Simulation summary

formula; space group; system; functional; remark; calculated energy band gap [eV]; experiment
Mn3Al2B2; Cmmm; ferromagnetic (001) sheets with alternating magnetization; HSE; -; 0.00; -
Fe4B3; C2/c; +3% shear strain between [001] and [010]; LDA; -; 0.00; -
TiTaFePt; F-43m; -; HSE; doubtful; 0.00; -
Fe6CoRh; P-4m2; -; PBEsol+DMFT; -; 0.00; -
MnAs2O6; P-31m; spin spiral, turn angle 120°; WC; -; 0.50; -
pyrite PtN2; -; uniaxial strain ∥ [001]: +1.5%; r²SCAN; -; 1.51; -
LuAgMo2O8; P-3m1; -; HSE; -; 5.06; LuAgMo2O8 (scheelite-type, I41/a): band gap 3.08 eV
KMnBiCl6; P312; ferromagnetic (10-11) sheets with alternating magnetization; HSE; -; 4.75; -
ordered CuI0.75Cl0.25; P-43m; -1.5% (001) biaxial strain; B3PW91; doubtful: differences from other cells or methods may come from unequal k-meshes, smearings or other settings; 2.60; -
C26H12Cl4GaS14; P2_1/m; -; HSE06+D3(BJ); -; 0.00; -
Mg3Zn3S5Se; P1; uniaxially strained by +2.4% along [100], zero transverse strain; GGA-PBEsol; -; 2.37; -
LaNiGa3; I4mm; -; HSE; -; 0.00; -